Simulation summary

- ZrSiO4 (I41/amd): diffusion Monte Carlo on cohesion (with LDA's fixed nodes, against r2SCAN) diffusion Monte Carlo correction to the cohesive energy 0.11 eV/atom
- Rb3Na2Y5O10 (P-1): DFT-r2SCAN calculated E_gap 4.33 eV
- Mg5TeO6(TeO3)2 (P3, No. 143): r2SCAN+rVV10 mean atomic volume 12.6 Å^3/atom
- VWCl5 (Cm, No. 8): r2SCAN with spin-orbit coupling in second variation MAE per unit volume K from r2SCAN 1.58 MJ/m³, magnetocrystalline anisotropy energy per magnetic atom (r2SCAN) 0.846 meV, μ_orb of the most magnetic atom (r2SCAN) -0.031 μB
- PbPtTe (P213): DFT-r2SCAN formation energy per atom -0.42 eV/atom
- OsO(PO4) (C2/c, No. 15): DFT-r2SCAN formation energy per atom -1.70 eV/atom
- La3AcN2Te3 (Cm, No. 8): r2SCANh calculated minimum direct band gap 2.09 eV, ρ_calc 6.45 g/cm^3, energy relative to the most stable decomposition products 56 meV/atom
- ErCl3 (R32): DFT-HSE06 (remark: 4f levels left out) calculated E_gap 5.74 eV
- BaCo(CO3)2 (R-3, No. 148): DFT-r2SCAN calculated minimum direct band gap 1.79 eV
- MgSn(OH)6 (P1): DFT-PBEsol net magnetization 0.00 μB/atom
- In2Pa(PF6)F6 (R-3, No. 148): DFT-r2SCAN calculated E_gap 2.29 eV
- TiAsSe (C2/m, No. 12): r2SCAN+rVV10 mean atomic volume 17.7 Å^3/atom